DFT results

orthorhombic LuCrO<sub>3</sub> / r2SCAN+U / absolute value of eQV_zz/h at the chromium nucleus: 2.80 MHz / position of the highest-frequency peak in the chromium NQR spectrum: 1.43 MHz
trigonal GdCu<sub>3</sub>(OH)<sub>6</sub>Cl<sub>3</sub> in P-3m1 / r2SCAN+U / absolute value of eQV_zz/h at the copper nucleus: 79.4 MHz / position of the highest-frequency peak in the copper NQR spectrum: 39.7 MHz / electric field gradient V<sub>zz</sub> at O: 9.19 ×10²¹ V/m² / EFG asymmetry parameter η at the O site: 0.85 / absolute value of eQV_zz/h at the oxygen nucleus: 5.69 MHz / position of the highest-frequency peak in the oxygen NQR spectrum: 1.54 MHz
tetragonal YNiRu<sub>2</sub>B in P4/mmm / DFT-r2SCAN / absolute value of eQV_zz/h at the boron nucleus: 0.260 MHz / position of the highest-frequency peak in the boron NQR spectrum: 0.130 MHz
monoclinic Ca<sub>2</sub>HoTaO<sub>6</sub> in P2<sub>1</sub>/c / DFT-r2SCAN / absolute value of eQV_zz/h at the tantalum nucleus: 484 MHz / position of the highest-frequency peak in the tantalum NQR spectrum: 93.1 MHz
Cr2FeRhN in Pmm2 / DFT-r2SCAN / absolute value of eQV_zz/h at the nitrogen nucleus: 1.44 MHz / position of the highest-frequency peak in the nitrogen NQR spectrum: 1.15 MHz
monoclinic Ac<sub>2</sub>MnInO<sub>6</sub> in C2/m / r2SCAN+U / absolute value of eQV_zz/h at the indium nucleus: 163 MHz / position of the highest-frequency peak in the indium NQR spectrum: 26.8 MHz / electric field gradient V<sub>zz</sub> at Ac: 21.3 ×10²¹ V/m² / EFG asymmetry parameter η at the Ac site: 0.90
orthorhombic SrLaIr<sub>2</sub>Ge<sub>4</sub> in Amm2 / DFT-r2SCAN / absolute value of eQV_zz/h at the lanthanum nucleus: 16.5 MHz / position of the highest-frequency peak in the lanthanum NQR spectrum: 3.53 MHz
orthorhombic VNiPd in Pmmn / DFT-r2SCAN / absolute value of eQV_zz/h at the nickel nucleus: 8.56 MHz / position of the highest-frequency peak in the nickel NQR spectrum: 4.83 MHz / electric field gradient V<sub>zz</sub> at Pd: 7.88 ×10²¹ V/m² / EFG asymmetry parameter η at the Pd site: 0.30 / absolute value of eQV_zz/h at the palladium nucleus: 126 MHz / position of the highest-frequency peak in the palladium NQR spectrum: 37.1 MHz
Sr3Ga2TaO9 in P-3m1 / DFT-r2SCAN / absolute value of eQV_zz/h at the tantalum nucleus: 102 MHz / position of the highest-frequency peak in the tantalum NQR spectrum: 21.8 MHz
triclinic C<sub>19</sub>H<sub>11</sub>Br<sub>2</sub>NO in P-1 / r2SCAN+rVV10 / absolute value of eQV_zz/h at the nitrogen nucleus: 3.71 MHz / position of the highest-frequency peak in the nitrogen NQR spectrum: 2.85 MHz
CaCo2P2 in I4/mmm / DFT-r2SCAN / absolute value of eQV_zz/h at the cobalt nucleus: 21.7 MHz / position of the highest-frequency peak in the cobalt NQR spectrum: 4.65 MHz / electric field gradient V<sub>zz</sub> at P: 5.94 ×10²¹ V/m² / EFG asymmetry parameter η at the P site: 0.00
orthorhombic Ta<sub>3</sub>NbRu<sub>2</sub> in Cmmm / DFT-r2SCAN / absolute value of eQV_zz/h at the ruthenium nucleus: 66.7 MHz / position of the highest-frequency peak in the ruthenium NQR spectrum: 20.0 MHz
monoclinic C<sub>15</sub>H<sub>18</sub>BrNO<sub>3</sub> in P2<sub>1</sub> / r2SCAN+rVV10 / absolute value of eQV_zz/h at the bromine nucleus: 550 MHz / position of the highest-frequency peak in the bromine NQR spectrum: 275 MHz
monoclinic C<sub>22</sub>H<sub>28</sub>N<sub>2</sub>O<sub>2</sub>S<sub>2</sub> in C2 / r2SCAN+rVV10 / absolute value of eQV_zz/h at the nitrogen nucleus: 5.89 MHz / position of the highest-frequency peak in the nitrogen NQR spectrum: 4.53 MHz / electric field gradient V<sub>zz</sub> at S: -27.1 ×10²¹ V/m² / EFG asymmetry parameter η at the S site: 0.71 / absolute value of eQV_zz/h at the sulfur nucleus: 45.4 MHz / position of the highest-frequency peak in the sulfur NQR spectrum: 24.5 MHz
tetragonal Na(O<sub>2</sub>)<sub>2</sub> in P4/mbm / DFT-r2SCAN / absolute value of eQV_zz/h at the oxygen nucleus: 11.9 MHz / position of the highest-frequency peak in the oxygen NQR spectrum: 3.26 MHz
rhombohedral Sr<sub>6</sub>NiAu<sub>2</sub> in R-3 / DFT-r2SCAN / absolute value of eQV_zz/h at the nickel nucleus: 2.78 MHz / position of the highest-frequency peak in the nickel NQR spectrum: 1.39 MHz
tetragonal CsRbHg<sub>2</sub>F<sub>8</sub> in I-4 / DFT-r2SCAN / absolute value of eQV_zz/h at the rubidium nucleus: 7.76 MHz / position of the highest-frequency peak in the rubidium NQR spectrum: 3.88 MHz
orthorhombic SrCu<sub>2</sub>S<sub>2</sub> in Fddd / DFT-r2SCAN / absolute value of eQV_zz/h at the copper nucleus: 14.3 MHz / position of the highest-frequency peak in the copper NQR spectrum: 7.91 MHz / electric field gradient V<sub>zz</sub> at S: -3.96 ×10²¹ V/m² / EFG asymmetry parameter η at the S site: 0.13 / absolute value of eQV_zz/h at the sulfur nucleus: 6.64 MHz / position of the highest-frequency peak in the sulfur NQR spectrum: 3.33 MHz
CuSbO3F in P-1 / r2SCAN+U / absolute value of eQV_zz/h at the antimony nucleus: 251 MHz / position of the highest-frequency peak in the antimony NQR spectrum: 74.4 MHz / electric field gradient V<sub>zz</sub> at F: 12.6 ×10²¹ V/m² / EFG asymmetry parameter η at the F site: 0.53
tetragonal BaLaSn in I4/mmm / DFT-r2SCAN / absolute value of eQV_zz/h at the lanthanum nucleus: 98.5 MHz / position of the highest-frequency peak in the lanthanum NQR spectrum: 20.9 MHz / electric field gradient V<sub>zz</sub> at Sn: -4.67 ×10²¹ V/m² / EFG asymmetry parameter η at the Sn site: 0.00
Mn2Pt5Cu in I4/mmm / DFT-r2SCAN / absolute value of eQV_zz/h at the copper nucleus: 9.22 MHz / position of the highest-frequency peak in the copper NQR spectrum: 4.61 MHz
hexagonal Y<sub>6</sub>CuSb<sub>2</sub> in P-62m / r2SCAN+rVV10 / absolute value of eQV_zz/h at the antimony nucleus: 36.1 MHz / position of the highest-frequency peak in the antimony NQR spectrum: 10.8 MHz
hexagonal Sc<sub>8</sub>NiIn<sub>3</sub> in P6<sub>3</sub>mc / DFT-r2SCAN / absolute value of eQV_zz/h at the indium nucleus: 88.4 MHz / position of the highest-frequency peak in the indium NQR spectrum: 13.7 MHz
tetragonal Sr<sub>2</sub>Pd<sub>3</sub>Ga<sub>4</sub>Al in P-4m2 / DFT-r2SCAN / absolute value of eQV_zz/h at the aluminum nucleus: 3.42 MHz / position of the highest-frequency peak in the aluminum NQR spectrum: 1.03 MHz
MnCoGa2 in P4/mmm / DFT-r2SCAN / absolute value of eQV_zz/h at the cobalt nucleus: 81.3 MHz / position of the highest-frequency peak in the cobalt NQR spectrum: 17.4 MHz / electric field gradient V<sub>zz</sub> at Ga: -3.41 ×10²¹ V/m² / EFG asymmetry parameter η at the Ga site: 0.02 / absolute value of eQV_zz/h at the gallium nucleus: 14.1 MHz / position of the highest-frequency peak in the gallium NQR spectrum: 7.05 MHz
tetragonal CaZnAl<sub>3</sub> in I-4m2 / DFT-r2SCAN / absolute value of eQV_zz/h at the zinc nucleus: 7.87 MHz / position of the highest-frequency peak in the zinc NQR spectrum: 2.36 MHz
monoclinic Ca<sub>6</sub>SbAs<sub>2</sub>I<sub>3</sub> in C2/m / r2SCAN+rVV10 / absolute value of eQV_zz/h at the arsenic nucleus: 24.8 MHz / position of the highest-frequency peak in the arsenic NQR spectrum: 12.4 MHz
orthorhombic Y<sub>2</sub>CrVO<sub>8</sub> in F222 / r2SCAN+U / absolute value of eQV_zz/h at the vanadium nucleus: 5.40 MHz / position of the highest-frequency peak in the vanadium NQR spectrum: 1.15 MHz
rhombohedral CuInGaO<sub>4</sub> in R3m / r2SCAN+U / absolute value of eQV_zz/h at the indium nucleus: 196 MHz / position of the highest-frequency peak in the indium NQR spectrum: 32.7 MHz / electric field gradient V<sub>zz</sub> at Ga: -11.0 ×10²¹ V/m² / EFG asymmetry parameter η at the Ga site: 0.00 / absolute value of eQV_zz/h at the gallium nucleus: 45.5 MHz / position of the highest-frequency peak in the gallium NQR spectrum: 22.7 MHz
anatase TiO<sub>2</sub> / DFT-r2SCAN / absolute value of eQV_zz/h at the oxygen nucleus: 1.18 MHz / position of the highest-frequency peak in the oxygen NQR spectrum: 0.338 MHz
hexagonal Gd<sub>3</sub>CuSiS<sub>7</sub> in P6<sub>3</sub> / DFT-r2SCAN / absolute value of eQV_zz/h at the copper nucleus: 46.6 MHz / position of the highest-frequency peak in the copper NQR spectrum: 23.3 MHz / electric field gradient V<sub>zz</sub> at Si: -0.92 ×10²¹ V/m² / EFG asymmetry parameter η at the Si site: 0.00
orthorhombic GdThAu<sub>2</sub> in Pmn2<sub>1</sub> / DFT-r2SCAN / absolute value of eQV_zz/h at the thorium nucleus: 1557 MHz / position of the highest-frequency peak in the thorium NQR spectrum: 466 MHz